Formula	Symmetry	Case	Theory	Remark	Result	measured
cubic CsPbBr$_3$	-	-4.5% axial strain along [001] at fixed cross-section	r2SCAN	-	average electron effective mass 0.21 m0	-
monoclinic La$_4$As$_2$SbBi	P2/m, monoclinic	-	TM	-	D(E) averaged from about 0.2 eV below to about 0.2 eV above E$_F$ 0.135 states/eV per atom	-
rhombohedral Ag$_3$TiF$_7$	R3m, rhombohedral	-	PBEsol	-	median energy of optical transitions 6.614 eV	-
2H-NbSe$_2$	-	+4.5% axial strain along [1$\bar{1}$00] at fixed cross-section	r2SCAN+SOC	-	D(E) averaged from about 0.2 eV below to about 0.2 eV above E$_F$ 0.962 states/eV per atom	-
15R-ZnS	-	-	HSE06	-	computed E$_g$ 3.4 eV	ZnS (β, F-43m): band gap 3.6 eV (0 K)
monoclinic SbAs$_3$Se$_6$	P2$_1$/m, monoclinic	-	rev-vdW-DF2	-	atomic volume 25 A^3/atom	-
trigonal Au$_4$Ga$_3$Bi$_3$	P3m1, trigonal	(0001) biaxial strain, ε = +0.5%	HSE06	-	computed E$_g$ 0.0 eV	-
hexagonal KNbS$_2$	P$\bar{6}$m2, hexagonal	-	r2SCAN	-	bulk modulus K 77 GPa	-
rhombohedral ScRhH$_6$	R$\bar{3}$m, rhombohedral	-	HSE06	-	computed E$_g$ 0.7 eV	-
rhombohedral Cd$_5$Hg$_2$Se$_7$	R3m, rhombohedral	-	Stillinger-Weber (force field)	-	atomic volume 28 A^3/atom	-
rhombohedral Pd$_3$Si$_4$	R$\bar{3}$m, rhombohedral	(0001) biaxial strain, ε = +2.4%	r2SCAN	-	atomic volume 16 A^3/atom	-
trigonal ZrVN$_2$	P3m1, trigonal	(0001) biaxial strain, ε = -1%	r2SCAN	-	unit-cell edge length a 3.098 Å; c 14.86 Å; crystal density 6.864 g/cm^3; ⟨d$_{NN}$⟩ 2.149 Å; shortest Zr–neighbor distance in the first coordination shell 2.211 Å; largest Zr–ligand distance in the first coordination shell 2.248 Å	-
trigonal Sn$_2$Re$_2$STe$_7$	P3m1, trigonal	-	r2SCAN+rVV10	-	enthalpy of formation 0.1 eV per atom	-
tetragonal Ba$_5$Bi$_2$OTe	P4/mmm, tetragonal	-	LAK	-	atomic volume 41 A^3/atom	-
tetragonal CoPtSi$_4$	P4/mmm, tetragonal	-	r2SCAN	-	enthalpy of formation -0.4 eV per atom	-
PbAs	C2/m	-1.5% uniaxial strain along [001]	r2SCAN+rVV10	-	largest As–ligand distance in the first coordination shell 2.428 Å; mean transverse strain ε$_{trans}$ 0.370 %	-
rhombohedral Sc$_2$SiS	R$\bar{3}$m, rhombohedral	-	SevenNet-l3i5 (machine-learned potential)	-	bulk modulus K 92 GPa	-
AgSnGe2Te4	P2/m	+1.5% uniaxial strain along [010]	r2SCAN	-	D(E) averaged from about 0.2 eV below to about 0.2 eV above E$_F$ 0.437 states/eV per atom	-
wurtzite AlN	P6$_3$mc, hexagonal	shear strain of +1.12% between the [11$\bar{2}$0] and [1$\bar{1}$00] directions	HSE06+BSE	-	refractive index at λ = 589 nm from the Bethe–Salpeter equation 2.210	unstrained AlN (P63mc): refractive index 2.15 (at 413.3 nm)
tetragonal Mn$_4$Si$_7$	P$\bar{4}$c2, tetragonal	+1.6% axial strain along [001] at fixed cross-section	HSE06	doubtful	hole eff. mass (directional harmonic avg.) 1.833 m0	-
GeSe	P63/mmc	-	r2SCAN	-	D(E) averaged from about 0.2 eV below to about 0.2 eV above E$_F$ 0.144 states/eV per atom	-
MoPd	Pmma	+1.5% biaxial strain in the (100) plane	r2SCAN	-	largest Pd–ligand distance in the first coordination shell 2.879 Å; out-of-plane strain ε$_⊥$ for the (100) orientation -0.947 %	-
tetragonal VAu$_5$As	P4/mmm, tetragonal	-	HSE12	not the ground state; doubtful: the cell isn't fully relaxed	net spin moment 0.5 μB/atom	-
hexagonal HfTiSb	P$\bar{6}$2m, hexagonal	-	WC	-	D(E) averaged from about 0.2 eV below to about 0.2 eV above E$_F$ 1.198 states/eV per atom	-
monoclinic Cs$_4$Rb$_4$ZnHgBi$_4$	C2/m, monoclinic	pressure: 0.5 GPa	r2SCAN+D3(BJ)	doubtful	hole eff. mass (directional harmonic avg.) 1.147 m0	-
BeMg3S4	I-42m	on the lattice of BeCd3S4	PBEsol	-	average electron effective mass 0.25 m0	-
GaBNSb	P3m1	at 3 GPa	r2SCAN+rVV10	-	ΔV/V$_0$ -3.566 %	-
trigonal HfCSi$_2$O$_8$	P3, trigonal	-	PBEsol	-	average electron effective mass 0.65 m0	-
triclinic C$_{11}$H$_{20}$N$_2$Te$_3$	P1, triclinic	-	M06-2X	-	computed E$_g$ (direct) 4.293 eV	-
SnTe2	P63mc	+1.5% uniaxial strain along [0001]	rev-vdW-DF2	-	atomic volume 32 A^3/atom	-
LuTeSe2O	P4/nmm	-	mBEEF	doubtful: it includes the strain energy of another functional's geometry	enthalpy of formation -1.5 eV per atom	-
tetragonal CoPd$_2$AuIn$_2$	P$\bar{4}$m2, tetragonal	-	r2SCAN	-	net spin moment 0.3 μB/atom	-